Simulation summary

crystal, symmetry, system, method, remark, result, measured
Heusler-type trimanganese silicide, -, "(110) slab, thickness t = 8.0 Å", DFT (PBE), -, specific surface energy 2.68 J/m^2, -
monoclinic Ni3Sn4, "C2/m, #12", -, SevenNet-l3i5 (machine-learned potential), -, formation enthalpy -0.24 eV atom⁻¹, formation enthalpy -168 kJ/mol (298 K)
SnGeS3Se, P1, "As substituting for S (site 1 of 3), 1 in 18", r2SCAN meta-GGA, -, M_tot per cell 1 Bohr magnetons; maximum atom-resolved spin moment 0.345 Bohr magnetons, -
Janus SnSSe, P3m1, "P substituting for S, 1 in 9", PBE+D3(BJ), -, substitution energy E_sub 1.82 eV, -
In3AlGa2Se6, -, sheet, DFT (PBE), -, electron band mass 0.18 m0, -
trigonal Sn2Si4C5Ge, "P3m1, #156", "bismuth dopant on a silicon site (site 4 of 4), 6.25% Bi doping", DFT (PBEsol), -, density of states N(E) averaged over approximately EF ± 0.4 eV 0.151 states/eV per atom, -
tetragonal Cu3Al, "P4/mmm, #123", "neutral aluminum antisite on the copper site (site 2 of 2), 32-atom simulation cell, Cu-rich chemical potentials", PET-OMat-S (machine-learned potential), -, E_f 0.73 eV, -
4H-silicon carbide, "P6_3mc, #186", "neutral interstitial oxygen atom, 32-atom supercell at -0.75% equibiaxial strain parallel to (0001), C-rich growth conditions", DFT-LDA, doubtful: it includes the strain energy of another functional's geometry, E_f 0.29 eV, -
MgZnO2, C2/m, "(010) surface, 6.0 Å film", r2SCAN meta-GGA, -, specific surface energy 1.99 J/m^2, -
monoclinic TiTaSi4, "P2/c, #13", "(001) slab, thickness t = 8.3 Å", DFT (PBE), -, density of states N(E) averaged over approximately EF ± 0.2 eV 0.546 states/eV per atom, -
Ge6TeS5, -, sheet, DFT (PBE), -, enthalpy of mixing from the two-dimensional end members GeTe and GeS of the same structure type 14.59 meV per atom, -
monoclinic titanium orthosilicate, "P2/c, #13", "(001) slab, thickness t = 8.9 Å", r2SCAN meta-GGA, doubtful: it includes the strain energy of another functional's geometry, specific surface energy 1.34 J/m^2, -
CaCo2As2, -, "(101) surface slab, thickness t ≈ 11 Å (ordered-cell indices)", DFT (PBEsol), -, a-axis lattice constant 3.953 Å; length of lattice vector b 10.84 Å; mean nearest-neighbour distance 2.384 Å; z_max − z_min of the atomic positions 10.19 Å, -
trigonal ordered NbSe1.5Te0.5, "P3m1, #156", "neutral vacancy on the selenium sublattice (site 1 of 3), referenced to the elemental phases, 24 atoms per supercell, biaxial ε∥ = +1% in (0001)", optB88-vdW, doubtful: it includes the strain energy of another functional's geometry, E_f 2.42 eV, -
orthorhombic Nb3CN2, "Immm, #71", "(010) slab, thickness t = 4.4 Å", PET-OMat-S (machine-learned potential), -, specific surface energy 1.10 J/m^2, -
tetragonal calcium tungstate, -, "(001) slab, thickness t = 5.8 Å", DFT (PBE), -, IP 7.55 eV, -